Computed values

Calculations on the point defect Zr_Bi in BiTe2Tl (space group R-3m) with a hydrogen-like model (on r2SCAN+rVV10's band mass) (remark: a hydrogen-like estimate) yield an ionisation energy of the Zr donor (E_CBM − E_D) from HSE06 of 0.00 eV and a distance of the deepest charge transition level from the closer band edge, calculated with HSE06 of 0.00 eV.

Calculations on the point defect Zr_La in pyrochlore Hf2La2O7 (space group Fd-3m) with the study of a defect in HSE06 (with r2SCAN's lattice and size correction) yield an ionisation energy of the Zr donor (E_CBM − E_D) from HSE06 of 0.96 eV, a HSE06 acceptor ionisation energy of the defect, measured from the top of the valence band of 5.10 eV and a distance of the deepest charge transition level from the closer band edge, calculated with HSE06 of 0.96 eV.